We ran optPBE-vdW on HgF [I4/mmm] (at 1.5 GPa) and found that its lowest ω_opt(Γ) (< 0 if imaginary) is 42.38 cm⁻¹.
We ran PET-MAD-S 1.6 (machine-learned potential) on InCuAl2O4 [P-6m2] and found that its lowest ω_opt(Γ) (< 0 if imaginary) is 64.30 cm⁻¹.
When MgSc2S4 [Fd-3m] (+1.5% strain applied along the [001] axis) is calculated with PBEsol, the lowest ω_opt(Γ) (< 0 if imaginary) is 86.16 cm⁻¹, the orientationally averaged electronic relative permittivity εr,∞ is 6.609 and the n_avg (long-wavelength limit, mean over directions) is 2.571.
We ran PBEsol on Al4NP2As [Pm] and found that its lowest ω_opt(Γ) (< 0 if imaginary) is 76.55 cm⁻¹.
We ran SevenNet-l3i5 (machine-learned potential) on Fe3Co3Pt2 [Fmmm] and found that its lowest ω_opt(Γ) (< 0 if imaginary) is -53.37 cm⁻¹.
We ran MACE-MPA-0 (machine-learned potential) on SbScO3 [R3m] and found that its lowest ω_opt(Γ) (< 0 if imaginary) is 182.2 cm⁻¹.
We ran PBEsol on cubic BaZrO3 [Pm-3m] and found that its lowest ω_opt(Γ) (< 0 if imaginary) is 88.22 cm⁻¹, its orientationally averaged electronic relative permittivity εr,∞ is 4.933, its n_avg (long-wavelength limit, mean over directions) is 2.221 and its optical anisotropy Δn (ne − no) is 0.000. When it is measured, the electronic permittivity is 4.
We ran PBEsol on LiHg2TlS4 [I-42m] and found that its lowest ω_opt(Γ) (< 0 if imaginary) is 30.06 cm⁻¹.
When C26H26S2 [P-1] (at 1 GPa) is calculated with rVV10, the lowest ω_opt(Γ) (< 0 if imaginary) is 61.63 cm⁻¹.
We ran PET-OMat-S (machine-learned potential) on SnPtS4 [Imma] and found that its lowest ω_opt(Γ) (< 0 if imaginary) is 73.64 cm⁻¹.
When Cs2CuAuC4 [P4/mmm] is calculated with PET-MAD-S 1.6+D3(BJ) (machine-learned potential), the lowest ω_opt(Γ) (< 0 if imaginary) is 15.94 cm⁻¹.
We ran SevenNet-0 (machine-learned potential) on CaLa3Se4 [Cmmm] and found that its lowest ω_opt(Γ) (< 0 if imaginary) is 44.67 cm⁻¹.
We ran PET-MAD-S 1.6 (machine-learned potential) on CaCuAs [P4/nmm] and found that its lowest ω_opt(Γ) (< 0 if imaginary) is 70.20 cm⁻¹.
We ran rev-vdW-DF2 on AsCl3 [R-3] (at 8 GPa) and found that its lowest ω_opt(Γ) (< 0 if imaginary) is 47.74 cm⁻¹.
When Co6PdGe4 [P3m1] is calculated with SevenNet-0 (machine-learned potential), the lowest ω_opt(Γ) (< 0 if imaginary) is 44.05 cm⁻¹.
We ran rVV10 on C16H10O4S10 [P-1] (at 1 GPa) and found that its lowest ω_opt(Γ) (< 0 if imaginary) is 33.56 cm⁻¹.